Computed values

alpha-cristobalite SiO2 (101) surface, single silanol coverage 4.9 /nm², reaction O-SiHCl2* + O3 → O-SiCl2(OOOH)* (oxidant's insertion; following O-H* + SiHCl3 → O-SiHCl2* + HCl; the grafted Si is bonded to one O of the surface), 1.63 nm² cell by rev-vdW-DF2//r²SCAN+rVV10 (remark: not checked against measurements; its electronic state is in doubt; one determinant describes ozone poorly) → transition-state energy relative to the adsorbed state 0.36 eV, saddle-point energy relative to the separated reactants 0.13 eV, activation energy of the reverse reaction 3.32 eV, overall kinetic barrier (largest cumulative energy climb between any state and a later one) 0.36 eV